Calculated properties

Within DD-PBE0 on HSE06 geometries, Be_Si–Mg_Si in 4H-silicon carbide (4H polytype, charge 0, spin 1, on the hexagonal site of Si and the hexagonal site of Si, about C1 symmetry, nucleus: Mg with 4 C at 2.13 to 2.16 Å, part of the defect, 2.13 Å from the atom with the most spin) (remark: may be spin-contaminated; the isotropic part lacks core polarization) is found to have an isotropic ²⁵Mg hyperfine coupling a of 9.38 MHz and an axial ²⁵Mg hyperfine coupling b (A∥ = a + 2b) of 0.85 MHz.

Within DD-PBE0 on HSE06 geometries, C_N–Mg_Al in AlN (aluminum nitride) (charge -1, spin 1/2, about C3v symmetry, nucleus: Mg with 3 N at 2.01 to 2.02 Å and 1 C at 2.16 Å, part of the defect, 2.16 Å from the atom with the most spin) (remark: the isotropic part lacks core polarization) is found to have an isotropic ²⁵Mg hyperfine coupling a of -13.7 MHz and an axial ²⁵Mg hyperfine coupling b (A∥ = a + 2b) of -3.72 MHz.

The point defect Os_Mg in MgO (magnesium oxide) (charge +3, spin 3/2, about Oh symmetry, nucleus: Mg with 6 O at 2.03 to 2.18 Å, 3.06 Å from the atom with the most spin, mean of 12 alike) was studied in HSE (remark: the isotropic part lacks core polarization), where its isotropic ²⁵Mg hyperfine coupling a equals -0.68 MHz and its axial ²⁵Mg hyperfine coupling b (A∥ = a + 2b) equals -0.19 MHz.

Within PBEsol on HSE06 geometries, As on C's site next to Mg on C's site in C (Fd-3m) (charge 0, spin 1/2, about C3v symmetry, nucleus: Mg with 9 C at 1.82 to 2.19 Å and 1 As at 2.19 Å, part of the defect, 2.19 Å from the atom with the most spin) (remark: the isotropic part lacks core polarization) is found to have an isotropic ²⁵Mg hyperfine coupling a of -38.8 MHz and an axial ²⁵Mg hyperfine coupling b (A∥ = a + 2b) of -0.19 MHz.

Mg on Si's site next to Si on N's site in beta-Si3N4 (P63/m) (charge -2, spin 1/2, on the N site with 3 Si at a mean 1.74 Å, about Cs symmetry, nucleus: Mg with 4 N at 1.89 to 2.29 Å and 1 Si at 2.46 Å, part of the defect, 2.46 Å from the atom with the most spin) was studied in DD-PBE0 on HSE06 geometries (remark: the isotropic part lacks core polarization), where its isotropic ²⁵Mg hyperfine coupling a equals -8.60 MHz and its axial ²⁵Mg hyperfine coupling b (A∥ = a + 2b) equals -2.53 MHz.

Within r2SCAN on HSE06 geometries, Ge_Al–Mg_Al in corundum (aluminum oxide) (charge -1, spin 1/2, about C3 symmetry, nucleus: Mg with 6 O at 1.95 to 2.11 Å, part of the defect, 2.72 Å from the atom with the most spin) (remark: this charge is never the stable one; the isotropic part lacks core polarization) is found to have an isotropic ²⁵Mg hyperfine coupling a of 0.38 MHz and an axial ²⁵Mg hyperfine coupling b (A∥ = a + 2b) of -0.10 MHz.

Fe_Ga–Mg_Ga in beta-gallium(III) oxide (C2/m) (charge -1, spin 5/2, on the Ga site with 6 O at a mean 2.00 Å and the Ga site with 6 O at a mean 2.00 Å, about C1 symmetry, nucleus: Mg with 6 O at 2.00 to 2.14 Å, part of the defect, 3.01 Å from the atom with the most spin) was studied in HSE (remark: the isotropic part lacks core polarization), where its isotropic ²⁵Mg hyperfine coupling a equals -0.25 MHz and its axial ²⁵Mg hyperfine coupling b (A∥ = a + 2b) equals -0.17 MHz.

Within DD-PBE0 on HSE06 geometries, Mg on In's site next to Mo on In's site in bixbyite In2O3 (Ia-3) (charge +1, spin 1/2, on the In site with 6 O at a mean 2.18 Å and the In site with 6 O at a mean 2.19 Å, about C1 symmetry, nucleus: Mg with 5 O at 2.04 to 2.18 Å, part of the defect, 3.45 Å from the atom with the most spin) (remark: the isotropic part lacks core polarization) is found to have an isotropic ²⁵Mg hyperfine coupling a of -0.48 MHz and an axial ²⁵Mg hyperfine coupling b (A∥ = a + 2b) of -0.12 MHz.